Calculated properties

| Crystal | Symmetry | Theory | Result |
|---|---|---|---|
| Al$_{3}$In$_{2}$P$_{4}$Sb | Cm | GGA-PBEsol | calculated band gap 1.05 eV |
| Cu$_{2}$Ga$_{2}$LaY | P$\bar{3}$m1 | GGA-PBEsol | volume 20.0 Å³ per atom |